First-principles data

Compound & Case & Method & Remark & Result \\
\hline
dried a-SiO$_2$ with strained, exposed Si atoms and 1.4 free OH groups per nm² & C atom (in CO; bonded to O, and to O and Si of the surface) of reacted CO (inserted into a surface Si-O bond), coverage 0.69 per nm² & r2SCAN+rVV10 & one small patch, and a learned potential made the glass; the surface is metastable, as it has a lower form; other products may be lower & C–O bond length 1.19 Å; carbon–oxygen bond distance to the surface 1.40 Å; carbon–silicon bond distance to the surface 1.91 Å; z coordinate relative to the highest non-hydrogen atom of the slab without adsorbate -0.7 Å \\
bare Ru(0001) slab & C atom (in CO; bonded to O, and to Ru of the surface) of reacted CoCp(CO)2 (split into C6H5CoO (on Ru) and CO (on Ru)), coverage 0.99 per nm² & r2SCAN+rVV10 & other products may be lower & C–O bond length 1.16 Å; carbon–ruthenium bond distance to the surface 1.86 Å; z coordinate relative to the highest non-hydrogen atom of the slab without adsorbate 2.0 Å \\